Within HSE06, Cr on Si's site in 4H-SiC [P63mc] (4H polytype, hexagonal (h) Si site, neutral, 2 unpaired electrons) (remark: from a small supercell, whose images affect the defect strongly) is found to have an on-site IFC of Cr (softest axis) of 22.3 eV/Å², an on-site IFC of Cr (intermediate axis) of 22.5 eV/Å² and a Cr self-force constant along the stiffest principal axis of 22.5 eV/Å².